Calculated properties

Task: estimate the GGA-PBEsol result for In9Ni2K (#191).
Answer: net magnetization 0.00 Bohr magnetons per atom

Task: estimate the HSE result for V2ZrO6I2 (#164).
Answer: calculated band-gap energy 2.82 eV

Q: What does r2SCAN+rVV10 give for Bi2BaSb (#123)?
A: The atomic volume is 32.4 Å3/atom.

Q: What does phonons alone in PBEsol, at 300 K give for Ti2TcB2 (P4/mbm)?
A: The electron mean free path at 300 K is 22.0 nm.

Q: What does r²SCAN give for TcMoB2C (#186)?
A: The net magnetization is 0.00 Bohr magnetons per atom.

Q: What does r2SCAN+rVV10 give for SnLaI5 (#63)?
A: The net magnetization is 0.00 Bohr magnetons per atom.

Q: What does HSE give for MgLiBr3 (#148)?
A: The calculated min. direct gap is 5.60 eV.

Q: What does r²SCAN give for NaLi3Hg2 (P6/mmm)?
A: The E_form is -0.24 eV/atom.